Simulation summary

1. NbCeTlO5 (space group C2/c, no. 15): DFT (r2SCAN) electron effective mass m_n* (density of states) 49 m₀, CB effective density of states at 300 K 8.7e+21 per cm³, CB1–CB2 separation 0.00 eV, valence-band hole effective mass 2.8 m₀, hole DOS effective mass 8.2 m₀, hole effective density of states (Nv) at 300 K 5.9e+20 per cm³
2. UPb2CaO6 (space group P21/c, no. 14): DFT (r2SCAN) electron band mass 27.00 m₀
3. Ta2Ni4O9 (space group P-3c1, no. 165): r²SCAN+U shifted to the HSE06 gap n_∞ 2.12, high-frequency dielectric constant 4.48, refractive index at 589 nm 2.17, Δn(λ → ∞) 0.051, optical birefringence at 589 nm 0.056, Abbe number 31
4. Li2Sn3P4O14 (space group P-1, no. 2): DFT (r2SCAN) minimum P–O interatomic distance 1.51 Å, minimum Li–O interatomic distance 1.94 Å, minimum Sn–O interatomic distance 2.12 Å
5. SnCsSbSe3 (space group P21/m, no. 11): r²SCAN+rVV10 minimum Sn–Se interatomic distance 2.67 Å, minimum Sb–Se interatomic distance 2.70 Å, minimum Cs–Se interatomic distance 3.61 Å
6. PtY (space group Cmcm, no. 63): DFT (r2SCAN) (ρλ)_max (worst transport axis) 20.5 ×10⁻¹⁶ Ω m²
7. CuAl(SO4)2Cl·14H2O (space group P-1, no. 2): r²SCAN+U+rVV10 average atomic basin volume of copper from Bader analysis 9.2 Å^3, average atomic basin volume of aluminum from Bader analysis 3.1 Å^3, average atomic basin volume of hydrogen from Bader analysis 1.6 Å^3, average atomic basin volume of sulfur from Bader analysis 3.6 Å^3, average atomic basin volume of chlorine from Bader analysis 32.2 Å^3, average atomic basin volume of oxygen from Bader analysis 17.4 Å^3
8. Sn3CuHf5 (space group P63/mcm, no. 193): DFT (r2SCAN) mean imaginary dielectric constant ε₂ due to interband transitions at wavelengths of 800 to 2500 nm 27
9. C26H36N4O6 (space group P-1, no. 2): r²SCAN+rVV10 energy separation ΔE to the next valence band 0.01 eV
10. TlPtH4 (space group C2/c, no. 15): DFT (r2SCAN) electronic density of states at the Fermi level N(E_F) 0.043 per eV per atom
11. RaMn(PO4)F2 (space group P21/c): r²SCAN+U net magnetization 0.00 μB/atom
12. TcCeAsN (space group P4/nmm, no. 129): DFT (r2SCAN) plasma energy ħω_p 2.55 eV, root-mean-square Fermi velocity 3.65 ×10⁵ m/s, ρλ 30.4 ×10⁻¹⁶ Ω m², minimum plasma frequency 0.52 eV, maximum Drude plasma frequency 3.10 eV, product of resistivity and electron mean free path along the most favourable axis 20.7 ×10⁻¹⁶ Ω m²
13. InGeTe2 (space group R-3m, no. 166): r²SCAN+rVV10 modulus of elasticity in shear 24.1 GPa, modulus of elasticity 62.7 GPa, Poisson's ratio 0.30, ρ_calc 6.60 g/cc, modulus of hydrostatic compression 52.6 GPa, universal elastic anisotropy index 1.1
14. ZrCrLiS4 (space group Imma, no. 74): r²SCAN shifted to the HSE06 gap refractive index for 589 nm light polarised parallel to the a-axis 3.16, n_b(589 nm) 3.31, c-axis refractive index at 589 nm 3.12
15. Zn2Pd4ScY (space group R-3m, no. 166): DFT (r2SCAN) (remark: metallic, and in good metals electrons carry most of the heat) Pugh's ratio B/G 4.71, compressional wave velocity 3.98 km/s, sound velocity v_T (shear mode) 1.62 km/s, average speed of sound 1.83 km/s, θ_Debye 212 K, glass limit of κ_lat 0.61 W/(m K)
16. RaYb2Mn2O7 (space group I4/mmm): hybrid DFT (HSE06) computed bandgap 0.00 eV